the gas-phase ion-pair formation e⁻ + AgBr → Ag⁺ + Br⁻ + e⁻; PBE0-D3(BJ)//ωB97X-D3(BJ) (remark: not checked against measurements); thermodynamic energy threshold E$_{thr}$ at 0 K 7.13 eV
the gas-phase ion-pair formation e⁻ + AlMe2(nPr) → AlMe(nPr)⁺ + CH3⁻ + e⁻; PBE0-D3(BJ)//ωB97X-D3(BJ) (remark: not checked against measurements); thermodynamic energy threshold E$_{thr}$ at 0 K 9.36 eV
gas-phase dissociative electron attachment e⁻ + PtHMe3 → PtMe3⁻ + H; PBE0-D3(BJ)//ωB97X-D3(BJ) (remark: not checked against measurements); thermodynamic energy threshold E$_{thr}$ at 0 K 0.39 eV
gas-phase dissociative attachment (e + ZrCl$_3$(NH$_2$) → NH$_2$ + ZrCl$_3$⁻); PBE0-D3(BJ)//ωB97X-D3(BJ) (remark: not checked against measurements; a ground state's spin is unsure); thermodynamic energy threshold E$_{thr}$ at 0 K 2.87 eV